[r²SCAN] CuBeGaSe3 [Cm]: average volume per atom = 20.2 Å^3/atom
[r²SCAN] orthorhombic FeNbHf2 [Imm2]: maximum local magnetic moment = 2.39 Bohr magnetons, saturation magnetic polarisation Js = 0.00 T, absolute spin polarisation at the Fermi level = 0.00 %, energy of the lowest non-ferromagnetic order relative to the ferromagnetic state = -16 meV per magnetic atom
[r²SCAN] orthorhombic Al3Pt2V [Pmma]: maximum local magnetic moment = 2.07 Bohr magnetons, saturation magnetic polarisation Js = 0.00 T, absolute spin polarisation at the Fermi level = 0.00 %, energy of the lowest non-ferromagnetic order relative to the ferromagnetic state = -127 meV per magnetic atom
[r2SCAN+rVV10] tetragonal TiCrZnSe3S [P4/nmm]: magnetic moment per atom = 0.00 Bohr magnetons per atom
[r2SCAN+rVV10] triclinic Si4O10 [P1]: volumetric mass density = 2.29 g cm⁻³, cohesive energy = 5.98 eV per atom
[r²SCAN] HfTi7MnB18 [C2]: maximum local magnetic moment = 3.20 Bohr magnetons, saturation magnetic polarisation Js = 0.17 T, absolute spin polarisation at the Fermi level = 42 %, energy of the lowest non-ferromagnetic order relative to the ferromagnetic state = 52 meV per magnetic atom
[r²SCAN] orthorhombic InSc3N4 [Amm2]: average volume per atom = 12.6 Å^3/atom
[HSE] trigonal CdMgCa2As2I2 [P3m1]: magnetic moment per atom = 0.00 Bohr magnetons per atom
[r2SCAN+rVV10] BiCu(CO3)2 [P21/c]: average volume per atom = 12.4 Å^3/atom
[r²SCAN] monoclinic GaFeGe2 [C2/m] (remark: the magnetic order is undecided): maximum local magnetic moment = 2.33 Bohr magnetons, saturation magnetic polarisation Js = 0.00 T, absolute spin polarisation at the Fermi level = 0.00 %
[r²SCAN] cubic Fe4RbSb12 [Im-3]: maximum local magnetic moment = 1.73 Bohr magnetons, saturation magnetic polarisation Js = 0.00 T, absolute spin polarisation at the Fermi level = 0.00 %, energy of the lowest non-ferromagnetic order relative to the ferromagnetic state = -61 meV per magnetic atom
[r²SCAN] tetragonal Ti3N [P4_2/mnm]: magnetic moment per atom = 0.00 Bohr magnetons per atom